formula, space group, case, method, remark, result
"Si(111), with one CH3 on each top Si atom", -, "surface Si atom (bonded to C and 2 Si, and to O of the adsorbate; 1.6 Å below the adsorbate-free surface's top heavy atom) beside reacted H2O2 (split into H2O (with no bond to the surface) and O (on Si)), coverage 0.87 per nm²", r2SCAN on r2SCAN+rVV10 geometries, other products may be lower, ground-state Bader charge of Si 1.52 e; Bader charge of Si with the core hole (hole charge included) 0.47 e
cobalt disilicide (CoSi₂), Fm3̄m, C1 (fluorite) crystal structure, r²SCAN, -, Bader charge of Si (on the site beside 4 Co and 6 Si) 0.61 e; Bader charge of Co (on the site beside 8 Si) -1.21 e
alpha-quartz silicon dioxide, P3₂21, "Au incorporated on the Si sublattice (Au(Si)), charge -3, atom: Si with 4 O at 1.60 to 1.66 Å and 1 Au at 2.55 Å, 2.6 Å from the defect", r²SCAN, -, ground-state Bader charge of Si 3.17 e; defect-induced change in the Bader charge on silicon -0.06 e
Si2N2O, Cmc21, "F on O's site next to O on N's site, charge -2, atom: Si with 1 O at 1.76 Å, 1 F at 1.81 Å, 2 N at 1.94 to 1.97 Å and 2 Si at 2.38 to 2.40 Å, 1.2 Å from the defect", r²SCAN, -, ground-state Bader charge of Si 2.70 e; defect-induced change in the Bader charge on silicon -0.43 e
β-silicon nitride, P6₃/m, "Au interstitial (Auᵢ), charge +1, atom: Si with 4 N at 1.71 to 1.78 Å, 2.7 Å from the defect", r²SCAN, -, ground-state Bader charge of Si 3.07 e; defect-induced change in the Bader charge on silicon -0.01 e
"clean (010)-oriented NiSi surface (Pnma convention, b shorter than a and c)", -, "surface Si atom (bonded to 4 Ni and Si, and to C of the adsorbate; 0.1 Å above the adsorbate-free surface's top heavy atom) beside intact adsorbed CF, adsorbate coverage of 0.89 per nm²", r2SCAN on r2SCAN+rVV10 geometries, "the thin slab distorts; the surface is metastable, as it has a lower form; a bond of the surface opens", ground-state Bader charge of Si 1.00 e; Bader charge of Si with the core hole (hole charge included) 0.10 e
bare Ir(111), -, "Si atom (bonded to O and 3 C) of intact adsorbed SiMe3(OMe), coverage 0.98 per nm²", r2SCAN on r2SCAN+rVV10 geometries, -, ground-state Bader charge of Si 2.89 e; Bader charge of Si with the core hole (hole charge included) 2.19 e; increase in the adsorbate's Bader electron population with the core hole (an overestimate of the charge transfer) 0.33
4H-silicon carbide, P6₃mc, "pair made of an O interstitial and an O interstitial (Oᵢ–Oᵢ), 4H polytype, 0 charge state, C site with 4 Si neighbors at 1.88–1.90 Å", r²SCAN, -, "Si Bader charge (mean of 2 atoms, 3.0 Å from defect centre) 2.74 e; C Bader charge (mean of 2 atoms, 3.0 Å from defect centre) -2.69 e; C Bader charge (mean of 2 atoms, 3.1 Å from defect centre) -2.71 e; C Bader charge (mean of 2 atoms, 3.5 Å from defect centre) -2.75 e; Bader charge of one C atom 3.8 Å from the defect center -2.72 e"
gaseous methoxytrimethylsilane (SiMe3(OMe)), -, "Si atom (bonded to O and 3 C), isolated, in vacuum", r2SCAN on r2SCAN+rVV10 geometries, -, ground-state Bader charge of Si 2.90 e; Bader charge of Si with the core hole (hole charge included) 2.20 e
dimerized (100) surface of Si₀.₅Ge₀.₅ with (2×1) periodicity and one hydrogen atom adsorbed on each dimer atom, -, "surface Si atom (bonded to Si and Ge, and to 2 F of the adsorbate; level with the adsorbate-free surface's top heavy atom) beside reacted SF6 (split into F4S (with no bond to the surface) and 2 × F (on Si)), adsorbate coverage of 0.82 per nm²", r2SCAN on r2SCAN+rVV10 geometries, one random arrangement of the alloy; other products may be lower, ground-state Bader charge of Si 1.58 e; Bader charge of Si with the core hole (hole charge included) 1.12 e